When orthorhombic V3GaN in #63 is calculated with DFT-LDA (remark: doubtful: it includes the strain energy of another functional's geometry), the E_form is -0.87 eV per atom.